r2SCAN gives a (102) slab of tetragonal MgZnSi$_2$P$_4$ [I-4, #82] a surface energy γ of 0.94 J m⁻². r2SCAN+D4 predicts that rhombohedral Bi$_2$Sb$_2$S$_3$ [R-3m, #166] has a ΔE$_f$ of -0.29 eV atom⁻¹. DD-r2SCANH with spin-orbit coupling predicts that cubic Sr$_{24}$Sn$_3$SiO$_{32}$ [Pm-3m, #221] has a calculated band gap of 4.75 eV. r2SCAN+U predicts that triclinic Nd$_8$AlCr$_7$O$_{24}$ [P-1, #2] has a shear modulus G of 101 GPa and an E-modulus of 259 GPa. r2SCAN gives hexagonal TbNiAl [P-62m, #189] (remark: 4f moments left out) a magnetic moment per atom of 0.00 Bohr magnetons per atom. r2SCAN gives Zr5NiSb3 [P63/mcm] a magnetic moment per atom of 0.00 Bohr magnetons per atom. r2SCAN predicts that tetragonal Zr$_4$TaC$_5$ [I4/mmm, #139] has a cell volume per atom of 12.6 Å^3/atom. r2SCAN gives tetragonal ThOs$_2$Ge$_2$ [I4/mmm, #139] a crystal density of 13.67 g/cm³, an E$_{hull}$ (compound itself excluded from the hull) of 12 meV atom⁻¹, a cohesion energy of 6.44 eV atom⁻¹ and a D(E$_F$) of 0.49 per eV per atom. r2SCAN gives a (101) slab of tetragonal Nb$_5$Si$_4$ [P4$_1$2$_1$2, #92] a surface energy γ of 1.95 J m⁻². r2SCAN+rVV10 predicts that a (001) slab of orthorhombic PrUTe$_6$ [Amm2, #38] has a surface energy γ of 0.18 J m⁻². r2SCAN+rVV10 predicts that cubic Hg$_2$Ru$_2$O$_7$ [Fd-3m, #227] has a crystal density of 8.98 g/cm³, an E$_{hull}$ (compound itself excluded from the hull) of -65 meV atom⁻¹ and a cohesion energy of 4.08 eV atom⁻¹. r2SCAN predicts that the (110) surface of MnFeB [C2/m] has a surface energy γ of 2.38 J m⁻². HSE06+D3 predicts that rhombohedral ordered CdTe$_{0.25}$S$_{0.75}$ [R3m, #160] has a calculated minimum direct band gap of 0.71 eV, a calculated E$_g$ (with SOC) of 0.40 eV, a crystal density of 5.27 g/cm³ and an E$_{hull}$ (compound itself excluded from the hull) of 37 meV atom⁻¹. r2SCAN gives a (100) slab of monoclinic Li$_4$Zr$_3$O$_8$ [P2/c, #13] a surface energy γ of 1.15 J m⁻². r2SCAN+rVV10 gives a (0001) slab of trigonal Mg$_2$Al$_2$S$_5$ [P-3m1, #164] an ionisation energy of 5.57 eV. r2SCAN+rVV10 gives tetragonal TaMo$_2$ [I4/mmm, #139] a magnetic moment per atom of 0.00 Bohr magnetons per atom. PBEsol gives tetragonal Sr$_2$NiScPO$_3$ [P4/nmm, #129] a magnetic moment per atom of 0.00 Bohr magnetons per atom. r2SCAN predicts that orthorhombic Cu$_6$ZnIn [Pmm2, #25] has a Wulff shape elongation of 1.06, a particle flatness (Wulff model) of 1.04, an area fraction of the dominant facet family in the Wulff shape of 27 %, a Wulff-averaged surface energy of 1.29 J m⁻², a 5 nm particle formation energy of 0.106 eV atom⁻¹ and a sphericity of the equilibrium crystal shape of 0.94. HSE06 gives monoclinic In$_2$HfS$_3$ [P2$_1$/m, #11] a calculated minimum direct band gap of 0.85 eV and a calculated E$_g$ (with SOC) of 0.38 eV. HSE06 predicts that monoclinic KGdPdO$_3$ [C2/m, #12] has a ΔE$_f$ of -2.04 eV atom⁻¹. the study of doping limits (r2SCAN, against HSE06's band edges) predicts that orthorhombic ScB$_3$O$_6$ [Ibam, #72] has a p-type doping limit relative to the valence band maximum of 1.22 eV and an n-type Fermi-level limit below E$_C$ of 0.96 eV. r2SCAN gives cubic Cu$_2$MnTe$_2$ [F-43m, #216] a ΔE$_f$ of -0.25 eV atom⁻¹. r2SCAN gives monoclinic Pb$_{16}$Zn$_4$Ti$_4$Nb$_7$SbO$_{48}$ [Cm, #8] a crystal density of 8.17 g/cm³, an E$_{hull}$ (compound itself excluded from the hull) of 36 meV atom⁻¹ and a cohesion energy of 5.30 eV atom⁻¹. r2SCAN gives interstitial F in La2Ga6Al [P-3m1] a binding energy of an extra fluorine atom to the host lattice of 2.90 eV, a ΔV$_{rel}$(F_i) of 17.9 Å^3 and a ΔM$_{tot}$ of the cell on adding one F atom of 0.00 μB.